Relaxed structures from a DFT study of Ga on Zn's site next to a vacancy of O in ZnO (P63mc)

They can include metastable forms and reference structures, such as a clean host or a free molecule. Learned potentials proposed many of the starting structures, and made any amorphous part.

A periodic cell (GaO69Zn69, charge +2, net moment 1 μB), relaxed in HSE06:
139
Lattice="0 11.2078 -5.2115 8.0885 -8.4059 -5.2115 -8.0885 -8.4059 -5.2115" pbc="T T T"
O 0.007 -9.327 -13.673
O 0.005 -3.74 -13.658
Zn -0.024 -7.486 -13.019
Zn -1.634 -4.678 -13.001
Zn 1.618 -4.656 -13.022
Zn -3.223 -1.87 -13.041
Zn 0.008 -1.847 -12.998
Zn 3.228 -1.846 -12.998
O 0.017 -13.082 -11.065
O -1.604 -10.261 -11.057
O 1.618 -10.273 -11.06
O 0.015 -7.461 -11.067
O 3.221 -7.461 -11.067
O 1.618 -4.676 -11.073
O -3.237 -1.844 -11.06
O -1.631 0.933 -11.052
O 4.867 0.934 -11.052
O -3.217 -7.468 -11.047
O -1.613 -4.662 -11.042
O 0.005 -1.87 -11.036
O 3.23 -1.869 -11.036
O 1.618 0.925 -11.042
O -4.942 0.996 -11.029
Zn -1.625 -12.111 -10.431
Zn 1.618 -12.12 -10.409
Zn 0.01 -9.329 -10.421
Zn -1.601 -6.531 -10.418
Zn 1.618 -6.53 -10.402
Zn -3.226 -3.717 -10.425
Zn 0.008 -3.736 -10.41
Zn 3.228 -3.736 -10.41
Zn -4.853 -0.963 -10.426
Zn -1.61 -0.934 -10.416
Zn 1.618 -0.932 -10.391
Zn 4.846 -0.934 -10.416
Ga -6.47 1.863 -10.427
Zn -3.213 1.869 -10.414
Zn 0.004 1.855 -10.411
Zn 3.232 1.855 -10.411
Zn 6.449 1.87 -10.414
Zn -0.215 -14.825 -10.343
O -6.471 1.872 -8.562
O -1.603 -12.148 -8.456
O -6.471 -3.728 -8.46
O -4.86 -0.922 -8.462
O -3.246 1.873 -8.451
O 6.482 1.873 -8.451
O -1.631 4.669 -8.456
O 4.867 4.669 -8.456
O 1.618 -12.144 -8.443
O -3.233 -9.345 -8.438
O 0.004 -9.34 -8.448
O 3.232 -9.34 -8.448
O -4.841 -6.53 -8.44
O -1.609 -6.536 -8.443
O 1.618 -6.534 -8.437
O 4.845 -6.536 -8.443
O -3.235 -3.727 -8.446
O 0.004 -3.736 -8.438
O 3.232 -3.736 -8.438
O 6.47 -3.727 -8.447
O -1.622 -0.93 -8.442
O 1.618 -0.926 -8.411
O 4.857 -0.93 -8.442
O -0.001 1.867 -8.428
O 3.236 1.867 -8.428
O -4.858 4.667 -8.447
O 1.618 4.67 -8.447
Zn -4.838 -10.283 -7.858
Zn -1.603 -10.279 -7.823
Zn 1.618 -10.27 -7.807
Zn 4.839 -10.279 -7.823
Zn -3.212 -7.477 -7.843
Zn 0.007 -7.476 -7.815
Zn 3.229 -7.476 -7.815
Zn -1.616 -4.665 -7.822
Zn 1.618 -4.669 -7.803
Zn 4.851 -4.665 -7.822
Zn -4.853 -4.645 -7.84
Zn -6.471 -1.865 -7.821
Zn -3.236 -1.861 -7.823
Zn -0.007 -1.87 -7.818
Zn 3.243 -1.87 -7.818
Zn 6.472 -1.861 -7.823
Zn -4.829 0.92 -7.807
Zn -1.619 0.932 -7.818
Zn 1.618 0.941 -7.792
Zn 4.855 0.932 -7.817
Zn -3.219 3.728 -7.79
Zn -0.002 3.744 -7.829
Zn 3.238 3.744 -7.829
Zn -1.63 6.536 -7.83
Zn 1.618 6.533 -7.837
O -3.238 -7.484 -5.855
O 6.474 -7.484 -5.855
O -4.871 -4.677 -5.853
O 1.618 6.556 -5.853
O 0.003 -7.489 -5.837
O 3.232 -7.489 -5.837
O -1.634 -4.676 -5.838
O 1.618 -4.674 -5.825
O 4.87 -4.676 -5.838
O -3.249 -1.856 -5.845
O -0.015 -1.876 -5.831
O 3.25 -1.876 -5.831
O -1.636 0.937 -5.836
O 1.618 0.942 -5.778
O -3.24 3.744 -5.831
O -0.008 3.758 -5.845
O 3.244 3.758 -5.845
O -1.616 6.562 -5.849
O 0.089 9.403 -5.818
Zn 1.618 -0.97 -5.268
Zn -0.037 1.896 -5.256
Zn 3.272 1.896 -5.255
Zn -1.582 -6.539 -5.22
Zn 1.618 -6.547 -5.215
Zn 4.817 -6.539 -5.22
Zn -3.229 -3.705 -5.22
Zn -0.007 -3.748 -5.216
Zn 3.242 -3.748 -5.216
Zn -4.864 -0.923 -5.21
Zn -1.629 -0.931 -5.217
Zn 4.864 -0.931 -5.217
Zn -3.252 1.875 -5.207
Zn -1.627 4.689 -5.214
Zn 1.618 4.678 -5.231
Zn 0 7.443 -5.215
Zn -4.639 -6.42 -5.132
O -3.25 -3.742 -3.244
O -0.006 -3.734 -3.226
O 3.242 -3.734 -3.226
O -1.62 -0.939 -3.227
O 1.618 -0.948 -3.233
O -0.012 1.877 -3.23
Zn 1.618 0.937 -2.965
Zn -0.016 -1.878 -2.646
Zn -1.64 0.929 -2.632
Zn 0 3.761 -2.629

A periodic cell (GaO69Zn69, charge +3), relaxed in HSE06:
139
Lattice="0 11.2078 -5.2115 8.0885 -8.4059 -5.2115 -8.0885 -8.4059 -5.2115" pbc="T T T"
O 0.007 -9.358 -13.679
O -0.008 -3.73 -13.665
Zn -1.623 -4.667 -13.004
Zn -3.214 -1.898 -13.031
Zn -0.029 -1.814 -13.014
Zn 3.264 -1.814 -13.014
Zn -0.359 -7.694 -12.879
Zn 1.618 -4.237 -12.859
O 0.011 -13.091 -11.055
O -1.59 -10.272 -11.068
O 1.618 -10.281 -11.05
O -3.205 -7.461 -11.068
O -3.232 -1.852 -11.05
O -4.901 0.96 -11.061
O 0.008 -7.478 -11.04
O 3.228 -7.478 -11.04
O -1.602 -4.667 -11.042
O 1.618 -4.664 -11.019
O 0.008 -1.878 -11.04
O 3.228 -1.878 -11.04
O -1.63 0.928 -11.033
O 1.618 0.912 -11.025
O 4.866 0.928 -11.033
Zn -0.023 -14.936 -10.429
Zn -1.608 -12.142 -10.427
Zn 1.618 -12.15 -10.416
Zn 0.018 -9.372 -10.375
Zn -1.621 -6.513 -10.382
Zn 1.618 -6.537 -10.407
Zn -3.235 -3.732 -10.439
Zn -0.026 -3.72 -10.357
Zn 3.262 -3.72 -10.357
Zn -4.858 -0.964 -10.444
Zn -1.608 -0.94 -10.407
Zn 1.618 -0.942 -10.376
Zn 4.843 -0.94 -10.408
Zn -3.219 1.883 -10.434
Zn 0.008 1.863 -10.419
Zn 3.227 1.863 -10.419
Zn 6.454 1.883 -10.434
O -3.189 -9.319 -8.459
O -4.815 -6.518 -8.466
O 1.618 -6.535 -8.452
O -3.225 -3.754 -8.463
O 6.46 -3.755 -8.463
O -6.471 -3.74 -8.455
O -4.861 -0.952 -8.468
O -3.241 1.874 -8.459
O 6.477 1.874 -8.459
O -4.846 4.676 -8.453
O 1.618 -12.16 -8.437
O -1.629 -12.127 -8.449
O 0.017 -9.343 -8.422
O 3.218 -9.344 -8.422
O -1.598 -6.54 -8.43
O 4.833 -6.54 -8.43
O -0.001 -3.724 -8.4
O 3.237 -3.724 -8.4
O -1.621 -0.933 -8.423
O 1.618 -0.936 -8.384
O 4.857 -0.933 -8.423
O 0.017 1.872 -8.436
O 3.219 1.872 -8.436
O -1.634 4.653 -8.447
O 1.618 4.663 -8.45
O 4.87 4.653 -8.447
Zn -4.707 -10.356 -7.962
Zn -1.587 -10.271 -7.797
Zn 1.618 -10.293 -7.783
Zn 4.823 -10.271 -7.797
Zn -3.212 -7.458 -7.816
Zn 0.015 -7.475 -7.798
Zn 3.22 -7.475 -7.798
Zn -1.616 -4.68 -7.803
Zn 1.618 -4.678 -7.806
Zn 4.852 -4.68 -7.803
Zn -4.845 -4.647 -7.822
Zn -6.471 -1.896 -7.802
Zn -3.21 -1.925 -7.828
Zn -0.005 -1.865 -7.773
Zn 3.241 -1.865 -7.773
Zn 6.446 -1.925 -7.828
Zn -1.567 0.941 -7.831
Zn 1.618 0.942 -7.792
Zn 4.802 0.941 -7.831
Zn -3.23 3.739 -7.793
Zn 0.002 3.746 -7.83
Zn 3.234 3.746 -7.83
Zn -1.639 6.507 -7.82
Zn 1.618 6.511 -7.828
Zn -4.494 0.712 -7.668
Ga -6.471 -9.341 -6.09
O -3.263 -1.866 -5.857
O -1.648 0.945 -5.857
O -0.004 3.748 -5.852
O 3.24 3.748 -5.852
O 0.049 9.366 -5.85
O -6.471 -7.529 -5.849
O -3.249 -7.48 -5.842
O -0.005 -7.481 -5.828
O 3.24 -7.481 -5.829
O 6.485 -7.48 -5.843
O -4.864 -4.685 -5.843
O -1.637 -4.677 -5.832
O 1.618 -4.683 -5.834
O 4.872 -4.677 -5.832
O -0.004 -1.862 -5.758
O 3.24 -1.862 -5.758
O 1.618 0.931 -5.772
O -3.251 3.739 -5.83
O 1.618 6.545 -5.849
O -1.621 6.554 -5.839
Zn 1.618 -0.934 -5.279
Zn 1.618 -6.555 -5.211
Zn -4.83 -6.53 -5.217
Zn -1.616 -6.545 -5.213
Zn 4.852 -6.545 -5.213
Zn -0.007 -3.778 -5.234
Zn 3.242 -3.778 -5.233
Zn -3.245 -3.736 -5.215
Zn -4.871 -0.966 -5.163
Zn -1.664 -0.917 -5.236
Zn 4.9 -0.916 -5.235
Zn -3.232 1.894 -5.17
Zn -0.035 1.891 -5.244
Zn 3.27 1.891 -5.243
Zn -1.618 4.674 -5.228
Zn 1.618 4.663 -5.225
Zn 0.005 7.442 -5.233
O -0.038 1.888 -3.255
O -0.008 -3.781 -3.244
O 3.243 -3.781 -3.243
O -3.224 -3.721 -3.238
O -1.663 -0.913 -3.248
O 1.618 -0.936 -2.868
Zn -0.146 -1.95 -2.751
Zn 1.618 1.097 -2.75
Zn -1.641 0.948 -2.604
Zn -0.008 3.759 -2.61

A periodic cell (GaO69Zn69, charge +2, net moment 1 μB), relaxed in HSE06:
139
Lattice="0 11.2078 -5.2115 8.0885 -8.4059 -5.2115 -8.0885 -8.4059 -5.2115" pbc="T T T"
O 0.021 -9.305 -13.666
O 0.027 -3.768 -13.654
Zn -0.023 -7.495 -12.981
Zn -1.607 -4.677 -13.009
Zn 1.618 -4.627 -12.962
Zn -3.207 -1.902 -13.028
Zn 0.008 -1.874 -13.009
Zn 3.228 -1.874 -13.009
O 0.014 -13.099 -11.051
O -1.593 -10.282 -11.056
O -3.212 -7.463 -11.06
O -4.895 0.956 -11.079
O 1.618 -10.284 -11.05
O 0.011 -7.474 -11.044
O 3.226 -7.475 -11.043
O -1.611 -4.662 -11.04
O 1.618 -4.672 -11.024
O 0.005 -1.872 -11.033
O 3.231 -1.871 -11.033
O -3.24 -1.848 -11.049
O -1.635 0.929 -11.035
O 1.618 0.919 -11.023
O 4.871 0.929 -11.035
Zn -0.019 -14.943 -10.41
Zn -1.602 -12.148 -10.419
Zn 1.618 -12.146 -10.41
Zn 0.014 -9.351 -10.4
Zn -1.607 -6.524 -10.407
Zn 1.618 -6.539 -10.395
Zn -3.233 -3.725 -10.428
Zn -0.007 -3.728 -10.385
Zn 3.243 -3.728 -10.386
Zn -4.861 -0.957 -10.422
Zn -1.61 -0.94 -10.406
Zn 1.618 -0.941 -10.379
Zn 4.846 -0.94 -10.407
Zn -3.223 1.882 -10.417
Zn 0.001 1.858 -10.41
Zn 3.235 1.858 -10.41
Zn 6.459 1.882 -10.417
O -3.186 -9.328 -8.458
O -4.816 -6.512 -8.467
O -6.471 -3.728 -8.451
O -3.236 -3.719 -8.451
O 6.472 -3.719 -8.451
O -4.874 -0.899 -8.455
O 1.618 4.653 -8.45
O -1.605 -12.153 -8.439
O 1.618 -12.155 -8.435
O 0.014 -9.343 -8.431
O 3.222 -9.343 -8.431
O -1.604 -6.532 -8.439
O 1.618 -6.539 -8.432
O 4.84 -6.531 -8.439
O -0.001 -3.724 -8.411
O 3.237 -3.724 -8.411
O -1.622 -0.933 -8.423
O 1.618 -0.935 -8.385
O 4.858 -0.933 -8.423
O -3.284 1.862 -8.45
O -0.005 1.859 -8.425
O 3.241 1.859 -8.425
O 6.52 1.861 -8.45
O -4.88 4.638 -8.442
O -1.64 4.648 -8.448
O 4.876 4.648 -8.448
Zn -4.714 -10.357 -7.956
Zn -1.579 -10.289 -7.803
Zn 1.618 -10.29 -7.791
Zn 4.815 -10.289 -7.803
Zn -3.212 -7.461 -7.822
Zn 0.006 -7.476 -7.803
Zn 3.231 -7.476 -7.803
Zn -1.627 -4.665 -7.817
Zn 1.618 -4.674 -7.814
Zn 4.863 -4.665 -7.817
Zn -4.844 -4.639 -7.816
Zn -6.471 -1.872 -7.806
Zn -3.246 -1.863 -7.82
Zn -0.01 -1.864 -7.783
Zn 3.246 -1.864 -7.783
Zn 6.482 -1.863 -7.82
Zn -4.829 0.911 -7.769
Zn -1.63 0.939 -7.826
Zn 1.618 0.944 -7.795
Zn 4.866 0.939 -7.825
Zn -3.245 3.729 -7.798
Zn -0.005 3.737 -7.83
Zn 3.242 3.737 -7.83
Zn -1.646 6.504 -7.816
Zn 1.618 6.507 -7.829
Ga -6.471 -9.342 -6.045
O -6.471 -7.522 -5.866
O 1.618 6.549 -5.852
O 0.042 9.361 -5.868
O -3.252 -7.483 -5.847
O -0.008 -7.485 -5.827
O 3.245 -7.485 -5.827
O 6.488 -7.483 -5.847
O -4.867 -4.693 -5.839
O -1.64 -4.679 -5.839
O 1.618 -4.685 -5.836
O 4.876 -4.679 -5.839
O -3.26 -1.876 -5.845
O -0.001 -1.864 -5.762
O 3.238 -1.864 -5.762
O -1.641 0.942 -5.848
O 1.618 0.932 -5.772
O -3.242 3.744 -5.829
O -0.004 3.753 -5.85
O 3.239 3.753 -5.85
O -1.612 6.558 -5.837
Zn 1.618 -0.933 -5.276
Zn 1.618 -6.559 -5.217
Zn -4.834 -6.537 -5.198
Zn -1.622 -6.547 -5.216
Zn 4.858 -6.547 -5.216
Zn -0.01 -3.78 -5.239
Zn 3.246 -3.78 -5.239
Zn -3.251 -3.742 -5.208
Zn -4.867 -0.946 -5.189
Zn -1.664 -0.92 -5.236
Zn 4.901 -0.919 -5.235
Zn -3.245 1.882 -5.196
Zn -0.036 1.893 -5.245
Zn 3.272 1.893 -5.245
Zn -1.62 4.681 -5.216
Zn 1.618 4.669 -5.221
Zn 0.008 7.449 -5.211
O -0.037 1.894 -3.256
O -0.011 -3.787 -3.249
O 3.247 -3.787 -3.249
O -3.248 -3.748 -3.227
O -1.666 -0.922 -3.248
O 1.618 -0.937 -2.863
Zn -0.139 -1.951 -2.745
Zn 1.618 1.092 -2.744
Zn -1.64 0.944 -2.61
Zn -0.009 3.767 -2.605

A periodic cell (GaO69Zn69, charge +3), relaxed in HSE06:
139
Lattice="0 11.2078 -5.2115 8.0885 -8.4059 -5.2115 -8.0885 -8.4059 -5.2115" pbc="T T T"
O 0.014 -9.311 -13.698
O 0.003 -3.737 -13.666
Zn -3.207 -1.877 -13.067
Zn -0.073 -7.503 -12.962
Zn -1.634 -4.683 -12.991
Zn 1.618 -4.634 -13.031
Zn 0.014 -1.834 -12.984
Zn 3.221 -1.834 -12.984
O 0.009 -13.039 -11.079
O 1.618 -10.262 -11.07
O -1.602 -10.232 -11.068
O -3.207 -7.461 -11.054
O 1.618 -4.681 -11.09
O -3.189 -1.875 -11.085
O 0.017 -7.463 -11.039
O 3.218 -7.463 -11.039
O -1.596 -4.676 -11.041
O 0.017 -1.875 -11.031
O 3.219 -1.875 -11.031
O -1.628 0.932 -11.048
O 1.618 0.916 -11.031
O 4.864 0.932 -11.048
O -4.911 0.956 -11.043
Zn -1.639 -12.067 -10.439
Zn 1.618 -12.104 -10.407
Zn 0.017 -9.333 -10.402
Zn -1.599 -6.533 -10.396
Zn 1.618 -6.521 -10.388
Zn -3.203 -3.738 -10.425
Zn 0.016 -3.74 -10.405
Zn 3.22 -3.74 -10.405
Zn -4.79 -1.065 -10.438
Zn -1.59 -0.934 -10.415
Zn 1.618 -0.933 -10.369
Zn 4.825 -0.934 -10.415
Zn 0.011 1.849 -10.403
Zn 3.225 1.849 -10.403
Zn -3.19 1.879 -10.403
Zn 6.426 1.879 -10.403
Zn -0.376 -14.7 -10.295
Ga -6.471 1.34 -10.262
O -1.592 -12.145 -8.466
O -4.829 -6.513 -8.461
O -6.471 -3.717 -8.474
O -3.232 -3.717 -8.452
O 6.468 -3.717 -8.452
O -4.867 -0.905 -8.486
O -6.47 1.851 -8.543
O -3.249 1.872 -8.45
O 6.485 1.873 -8.451
O -4.856 4.669 -8.455
O -1.644 4.662 -8.473
O 4.879 4.661 -8.473
O 1.618 -12.143 -8.446
O -3.23 -9.342 -8.437
O 0.007 -9.344 -8.437
O 3.229 -9.344 -8.437
O -1.609 -6.534 -8.427
O 1.618 -6.53 -8.43
O 4.845 -6.534 -8.428
O 0.005 -3.736 -8.436
O 3.231 -3.736 -8.436
O -1.622 -0.927 -8.445
O 1.618 -0.922 -8.388
O 4.858 -0.926 -8.445
O 0.004 1.869 -8.417
O 3.232 1.869 -8.417
O 1.618 4.675 -8.45
Zn -4.835 -10.284 -7.9
Zn -4.854 -4.635 -7.854
Zn -1.645 6.529 -7.856
Zn -1.601 -10.278 -7.817
Zn 1.618 -10.273 -7.793
Zn 4.837 -10.278 -7.817
Zn -3.218 -7.472 -7.848
Zn 0.011 -7.479 -7.813
Zn 3.225 -7.479 -7.814
Zn -1.616 -4.661 -7.821
Zn 1.618 -4.667 -7.798
Zn 4.851 -4.661 -7.821
Zn -6.471 -1.862 -7.822
Zn -3.234 -1.856 -7.827
Zn -0.011 -1.873 -7.816
Zn 3.247 -1.873 -7.816
Zn 6.47 -1.856 -7.827
Zn -1.613 0.932 -7.821
Zn 1.618 0.944 -7.773
Zn 4.849 0.932 -7.821
Zn -3.219 3.723 -7.78
Zn -0.005 3.753 -7.843
Zn 3.241 3.752 -7.843
Zn 1.618 6.535 -7.849
Zn -4.78 0.904 -7.75
O -3.243 -7.488 -5.858
O 6.479 -7.487 -5.859
O -4.862 -4.633 -5.868
O -3.251 -1.826 -5.856
O -0.014 3.779 -5.859
O 3.249 3.779 -5.859
O -1.664 6.531 -5.874
O 1.618 6.578 -5.854
O 0.011 -7.499 -5.836
O 3.225 -7.499 -5.836
O -1.644 -4.676 -5.836
O 1.618 -4.674 -5.821
O 4.879 -4.676 -5.836
O -0.023 -1.879 -5.826
O 3.259 -1.879 -5.826
O -1.646 0.944 -5.843
O -3.256 3.73 -5.829
O 0.058 9.362 -5.832
O 1.618 0.948 -5.733
Zn 1.618 -0.991 -5.29
Zn -0.062 1.921 -5.284
Zn 3.298 1.921 -5.283
Zn -1.56 -6.544 -5.235
Zn 1.618 -6.547 -5.218
Zn 4.796 -6.544 -5.234
Zn -0.009 -3.755 -5.22
Zn 3.245 -3.755 -5.22
Zn -3.214 -3.661 -5.228
Zn -4.87 -0.927 -5.19
Zn -1.629 -0.918 -5.218
Zn 4.864 -0.917 -5.218
Zn -3.254 1.873 -5.184
Zn -1.65 4.668 -5.214
Zn 1.618 4.677 -5.242
Zn -0.063 7.341 -5.227
Zn -4.477 -6.294 -5.083
O -3.26 -3.739 -3.255
O -0.024 1.893 -3.251
O -0.012 -3.74 -3.227
O 3.248 -3.74 -3.227
O -1.623 -0.936 -3.226
O 1.618 -0.942 -3.228
Zn 1.618 0.957 -3.178
Zn -0.018 -1.878 -2.688
Zn -1.634 0.934 -2.637
Zn 0.001 3.771 -2.643

A periodic cell (GaO69Zn69, charge +1), relaxed in HSE06:
139
Lattice="0 11.2078 -5.2115 8.0885 -8.4059 -5.2115 -8.0885 -8.4059 -5.2115" pbc="T T T"
O 0.007 -9.324 -13.669
O 0.016 -3.751 -13.691
Zn 0.002 -7.463 -13.053
Zn -1.618 -4.663 -13.033
Zn 1.618 -4.657 -13.01
Zn -3.23 -1.865 -13.033
Zn 0.005 -1.874 -13.038
Zn 3.231 -1.873 -13.037
O 0.029 -13.138 -11.053
O -1.603 -10.289 -11.054
O 1.618 -10.283 -11.058
O 0.013 -7.461 -11.083
O 3.223 -7.461 -11.082
O -1.618 -4.656 -11.057
O 1.618 -4.675 -11.059
O -0.002 -1.87 -11.059
O 3.237 -1.87 -11.059
O -1.638 0.935 -11.057
O 1.618 0.934 -11.054
O 4.874 0.935 -11.057
O -3.232 -7.472 -11.038
O -3.257 -1.834 -11.05
O -4.968 1.034 -11.021
Ga -6.471 2.084 -10.5
Zn 0.053 -14.995 -10.445
Zn -1.597 -12.163 -10.435
Zn 1.618 -12.143 -10.424
Zn 0.005 -9.332 -10.434
Zn -1.61 -6.529 -10.435
Zn 1.618 -6.537 -10.406
Zn -3.239 -3.717 -10.43
Zn 0 -3.732 -10.415
Zn 3.236 -3.732 -10.415
Zn -4.875 -0.909 -10.428
Zn -1.615 -0.935 -10.421
Zn 1.618 -0.934 -10.424
Zn 4.85 -0.934 -10.421
Zn -3.228 1.877 -10.423
Zn -0.004 1.863 -10.424
Zn 3.239 1.863 -10.424
Zn 6.464 1.878 -10.422
O -6.471 1.899 -8.596
O -1.609 -12.15 -8.455
O 0.002 -9.335 -8.455
O 3.234 -9.335 -8.455
O -1.618 -6.535 -8.453
O 4.854 -6.536 -8.453
O -6.471 -3.731 -8.451
O -4.86 -0.918 -8.457
O -3.239 1.872 -8.452
O 6.475 1.872 -8.451
O -4.868 4.657 -8.48
O 1.618 -12.143 -8.45
O -3.233 -9.346 -8.438
O -4.878 -6.557 -8.409
O 1.618 -6.536 -8.438
O -3.243 -3.735 -8.447
O 0.001 -3.734 -8.44
O 3.234 -3.734 -8.44
O 6.479 -3.735 -8.447
O -1.621 -0.933 -8.442
O 1.618 -0.934 -8.443
O 4.856 -0.933 -8.442
O -0.004 1.866 -8.444
O 3.24 1.865 -8.444
O -1.621 4.673 -8.446
O 1.618 4.666 -8.441
O 4.856 4.673 -8.445
Zn -4.849 -10.269 -7.839
Zn -1.605 -10.282 -7.83
Zn 1.618 -10.271 -7.823
Zn 4.841 -10.282 -7.83
Zn -3.224 -7.474 -7.831
Zn -0.002 -7.471 -7.814
Zn 3.238 -7.471 -7.815
Zn -4.857 -4.667 -7.828
Zn -1.619 -4.666 -7.822
Zn 1.618 -4.667 -7.805
Zn 4.855 -4.666 -7.822
Zn -6.471 -1.866 -7.824
Zn -3.241 -1.865 -7.824
Zn 0 -1.865 -7.812
Zn 3.235 -1.865 -7.812
Zn 6.477 -1.865 -7.824
Zn -4.854 0.942 -7.841
Zn -1.617 0.933 -7.81
Zn 1.618 0.936 -7.818
Zn 4.853 0.934 -7.81
Zn -3.235 3.743 -7.822
Zn -0.002 3.733 -7.816
Zn 3.238 3.732 -7.816
Zn -1.623 6.541 -7.822
Zn 1.618 6.532 -7.831
O -3.27 -7.471 -5.845
O -0.012 -7.475 -5.836
O 3.247 -7.475 -5.836
O 6.505 -7.47 -5.844
O -4.882 -4.732 -5.842
O -1.627 -4.673 -5.841
O 1.618 -4.673 -5.825
O 4.862 -4.673 -5.841
O -3.25 -1.883 -5.842
O -0.002 -1.868 -5.828
O 3.238 -1.868 -5.827
O -1.621 0.932 -5.827
O 1.618 0.937 -5.832
O -3.235 3.75 -5.846
O -0.002 3.735 -5.831
O 3.238 3.734 -5.831
O -1.596 6.572 -5.838
O 1.618 6.553 -5.848
O 0.116 9.44 -5.809
Zn -4.906 -6.589 -5.234
Zn -1.628 -6.538 -5.214
Zn 1.618 -6.549 -5.212
Zn 4.863 -6.537 -5.214
Zn -3.256 -3.757 -5.223
Zn -0.006 -3.741 -5.212
Zn 3.242 -3.741 -5.212
Zn -4.858 -0.926 -5.223
Zn -1.631 -0.943 -5.216
Zn 1.618 -0.931 -5.218
Zn 4.867 -0.943 -5.216
Zn -3.242 1.877 -5.223
Zn 0.001 1.866 -5.204
Zn 3.234 1.866 -5.202
Zn -1.614 4.689 -5.219
Zn 1.618 4.676 -5.223
Zn 0.022 7.497 -5.217
O -3.244 -3.744 -3.244
O -0.001 -3.724 -3.222
O 3.237 -3.724 -3.222
O -1.619 -0.94 -3.226
O 1.618 -0.918 -3.216
O 0.026 1.849 -3.2
Zn -0.004 -1.864 -2.627
Zn -1.628 0.932 -2.619
Zn 1.618 0.922 -2.564
Zn 0.005 3.738 -2.617
